Heusler Ni2LiGe by r²SCAN => ω_p 6.5 eV, rms Fermi velocity 0.55 ×10⁶ m/s, Allen–Dynes logarithmically averaged phonon energy 14 meV, Allen–Dynes root-mean-square phonon frequency ω_2 19 meV, λ⟨(ħω)²⟩ 130 meV², phonon energy ħω where cumulative λ(ω) reaches λ/2 16 meV
MoW6Nb [P4/mmm, no. 123] by r²SCAN => ω_p 6.4 eV, rms Fermi velocity 0.85 ×10⁶ m/s, Allen–Dynes logarithmically averaged phonon energy 20 meV, Allen–Dynes root-mean-square phonon frequency ω_2 22 meV, λ⟨(ħω)²⟩ 100 meV², phonon energy ħω where cumulative λ(ω) reaches λ/2 21 meV
Ir7Sc4Si6 [Im-3m, no. 229] by PBEsol+SOC => ω_p 2.5 eV, rms Fermi velocity 0.28 ×10⁶ m/s, N_↑(E_F) + N_↓(E_F) 0.45 per eV per atom, electron-phonon coupling strength 0.32, transport electron-phonon coupling constant 0.34, λ_tr-weighted median phonon energy 18 meV
WTi [Amm2, no. 38] by PBEsol+SOC => ω_p 4.2 eV, rms Fermi velocity 0.30 ×10⁶ m/s, N_↑(E_F) + N_↓(E_F) 1.15 per eV per atom, electron-phonon coupling strength 0.60, transport electron-phonon coupling constant 0.58, λ_tr-weighted median phonon energy 20 meV
Sc3Si5 [P-62m] by r²SCAN => ω_p 3.5 eV, rms Fermi velocity 0.42 ×10⁶ m/s, Allen–Dynes logarithmically averaged phonon energy 24 meV, Allen–Dynes root-mean-square phonon frequency ω_2 28 meV, λ⟨(ħω)²⟩ 400 meV², phonon energy ħω where cumulative λ(ω) reaches λ/2 23 meV
Ba4RhAgZn2 [P-6m2] by r²SCAN => ω_p 2.3 eV, rms Fermi velocity 0.38 ×10⁶ m/s, N_↑(E_F) + N_↓(E_F) 0.56 per eV per atom, electron-phonon coupling strength 0.26, transport electron-phonon coupling constant 0.29, λ_tr-weighted median phonon energy 7.5 meV
CuNi3Sr2Si2 [P3m1, no. 156] by r²SCAN => plasma frequency along the a axis 6.4 eV, ω_p (E ∥ c) 0.81 eV
InPd5S [P4/mmm, no. 123] by r²SCAN => ω_p 3.2 eV, rms Fermi velocity 0.36 ×10⁶ m/s, N_↑(E_F) + N_↓(E_F) 0.47 per eV per atom, electron-phonon coupling strength 0.35, transport electron-phonon coupling constant 0.39, λ_tr-weighted median phonon energy 15 meV
Sr2PdPt3Al4 [P-4m2] by PBEsol+SOC => ω_p 4.1 eV, rms Fermi velocity 0.51 ×10⁶ m/s, N_↑(E_F) + N_↓(E_F) 0.50 per eV per atom, electron-phonon coupling strength 0.42, transport electron-phonon coupling constant 0.42, λ_tr-weighted median phonon energy 9.6 meV
Pd5YAs [P4/mmm, no. 123] by r²SCAN => ω_p 3.2 eV, rms Fermi velocity 0.48 ×10⁶ m/s, N_↑(E_F) + N_↓(E_F) 0.29 per eV per atom, electron-phonon coupling strength 0.21, transport electron-phonon coupling constant 0.19, λ_tr-weighted median phonon energy 14 meV
LaRh6Si4 [P-6m2] by r²SCAN => ω_p 3.4 eV, rms Fermi velocity 0.46 ×10⁶ m/s, N_↑(E_F) + N_↓(E_F) 0.31 per eV per atom, electron-phonon coupling strength 0.22, transport electron-phonon coupling constant 0.23, λ_tr-weighted median phonon energy 21 meV
ZnZr3N [Cmcm, no. 63] by r²SCAN => plasma frequency along the a axis 4.7 eV, b-axis plasma energy 1.8 eV, ω_p (E ∥ c) 2.6 eV
Au5Ca [F-43m, no. 216] by PBEsol+SOC => ω_p 4.3 eV, rms Fermi velocity 0.70 ×10⁶ m/s, N_↑(E_F) + N_↓(E_F) 0.27 per eV per atom, electron-phonon coupling strength 0.41, transport electron-phonon coupling constant 0.42, λ_tr-weighted median phonon energy 4.3 meV
CoTa2 [I4/mcm, no. 140] by PBEsol+SOC => ω_p 3.3 eV, rms Fermi velocity 0.29 ×10⁶ m/s, N_↑(E_F) + N_↓(E_F) 0.78 per eV per atom, electron-phonon coupling strength 0.48, transport electron-phonon coupling constant 0.49, λ_tr-weighted median phonon energy 14 meV
Pd2BaP4 [I4/mmm, no. 139] by r²SCAN => plasma frequency along the a axis 3.1 eV, ω_p (E ∥ c) 2.6 eV
hP12-tungsten diboride [P6_3/mmc, no. 194] by PBEsol+SOC => plasma frequency along the a axis 5.0 eV, ω_p (E ∥ c) 6.3 eV
Al3Zr2 [Fdd2, no. 43] by r²SCAN => plasma frequency along the a axis 3.0 eV, b-axis plasma energy 2.5 eV, ω_p (E ∥ c) 3.9 eV
Co4Nb4Si7 [I4/mmm, no. 139] by r²SCAN => plasma frequency along the a axis 2.2 eV, ω_p (E ∥ c) 2.8 eV
Rb2Hg7 [P-3m1] by r²SCAN => ω_p 3.5 eV, rms Fermi velocity 0.70 ×10⁶ m/s, Allen–Dynes logarithmically averaged phonon energy 2.9 meV, Allen–Dynes root-mean-square phonon frequency ω_2 3.9 meV, λ⟨(ħω)²⟩ 14 meV², phonon energy ħω where cumulative λ(ω) reaches λ/2 2.8 meV
Sc4RhIr2 [R-3m] by PBEsol+SOC => ω_p 3.4 eV, rms Fermi velocity 0.38 ×10⁶ m/s, Allen–Dynes logarithmically averaged phonon energy 17 meV, Allen–Dynes root-mean-square phonon frequency ω_2 21 meV, λ⟨(ħω)²⟩ 110 meV², phonon energy ħω where cumulative λ(ω) reaches λ/2 18 meV
In12RhLa4 [Im-3m, no. 229] by r²SCAN => ω_p 3.3 eV, rms Fermi velocity 0.58 ×10⁶ m/s, Allen–Dynes logarithmically averaged phonon energy 11 meV, Allen–Dynes root-mean-square phonon frequency ω_2 12 meV, λ⟨(ħω)²⟩ 44 meV², phonon energy ħω where cumulative λ(ω) reaches λ/2 12 meV
ZnBa2 [I4/mmm, no. 139] by r²SCAN => plasma frequency along the a axis 3.8 eV, ω_p (E ∥ c) 3.1 eV
OsScGe [P-62m, no. 189] by r²SCAN => ω_p 2.5 eV, rms Fermi velocity 0.43 ×10⁶ m/s, N_↑(E_F) + N_↓(E_F) 0.22 per eV per atom, electron-phonon coupling strength 0.35, transport electron-phonon coupling constant 0.55, λ_tr-weighted median phonon energy 15 meV
La2YO3 [P-3m1] by r²SCAN => ω_p 4.7 eV, rms Fermi velocity 0.53 ×10⁶ m/s, Allen–Dynes logarithmically averaged phonon energy 18 meV, Allen–Dynes root-mean-square phonon frequency ω_2 24 meV, λ⟨(ħω)²⟩ 520 meV², phonon energy ħω where cumulative λ(ω) reaches λ/2 15 meV